DFT results

LAK on r2SCAN geometries predicts that Si3Ge (P-4m2) with a substitutional B concentration of 2.5×10²⁰/cm³ (2.08% of Ge lattice sites) (non-SOC calculation, ordered alloy host at its undoped r2SCAN lattice constants, periodic neutral impurity array) (remark: not checked against measurements) has a Fermi level below the valence band edge of 0.140 eV and a Fermi level below the conduction band edge of 1.067 eV.
DFT-r2SCAN predicts that GaAs:Mg (F-43m, [Mg] = 1.4×10²¹ cm⁻³, 6.25% of the Ga sublattice) (neutral dopants arranged periodically, fixed undoped r2SCAN cell, without spin-orbit interaction) (remark: not checked against measurements) has a Fermi level below the valence band edge (undoped host with as many holes in rigid bands) of 0.348 eV and a density of states at the Fermi level (undoped host with as many holes in rigid bands) of 6.4e+21 per eV per cm³.
LAK on r2SCAN+rVV10 geometries predicts that Ta-substituted 2H-WSe2 (P63/mmc, 3.12% of W replaced, N_Ta = 5.0×10²⁰ cm⁻³) (bulk layered compound, periodic impurities in the neutral charge state, lattice vectors from r2SCAN+rVV10 before doping, SOC off) (remark: not checked against measurements) has a Fermi level below the valence band edge (undoped host with as many holes in rigid bands) of 0.264 eV and a density of states at the Fermi level (undoped host with as many holes in rigid bands) of 4.2e+21 per eV per cm³.
LAK on r2SCAN geometries predicts that B-doped SiGe (F-43m, 8.7×10²⁰ cm⁻³, 3.7% of Ge sites substituted) (non-SOC calculation, ordered alloy host at its undoped r2SCAN lattice constants, periodic neutral impurity array) (remark: not checked against measurements) has a Fermi level below the valence band edge of 0.314 eV and a Fermi level below the conduction band edge of 1.399 eV.
HSE06 on r2SCAN geometries gives C-doped InAs (F-43m, 6.6×10²⁰ cm⁻³, 3.7% of As sites substituted) (regular array of uncharged dopant atoms, r2SCAN+rVV10-optimized cell of the undoped host, spin-orbit effects omitted) (remark: not checked against measurements) a Fermi level below the valence band edge (undoped host with as many holes in jellium) of 0.218 eV.
TASK on r2SCAN geometries predicts that Ga-doped SiGe (F-43m, 3.7×10²⁰ cm⁻³, 1.56% of Ge sites substituted) (non-SOC calculation, ordered alloy host at its undoped r2SCAN lattice constants, periodic neutral impurity array) (remark: not checked against measurements) has a Fermi level below the valence band edge (undoped host with as many holes in rigid bands) of 0.213 eV and a density of states at the Fermi level (undoped host with as many holes in rigid bands) of 2.7e+21 per eV per cm³.
LAK on r2SCAN+rVV10 geometries predicts that Ta-substituted 2H-MoSe2 (P63/mmc, 3.12% of Mo replaced, N_Ta = 5.0×10²⁰ cm⁻³) (bulk layered compound, periodic impurities in the neutral charge state, lattice vectors from r2SCAN+rVV10 before doping, SOC off) (remark: not checked against measurements; the sampled k-points may miss some valleys) has a Fermi level below the valence band edge of 0.212 eV and a Fermi level below the conduction band edge of 1.244 eV.
TASK on r2SCAN geometries predicts that Cd-doped InP (F-43m, 6.1×10²⁰ cm⁻³, 3.12% of In sites substituted) (regular array of uncharged dopant atoms, r2SCAN+rVV10-optimized cell of the undoped host, spin-orbit effects omitted) (remark: not checked against measurements) has a Fermi level below the valence band edge of 0.174 eV and a Fermi level below the conduction band edge of 1.963 eV.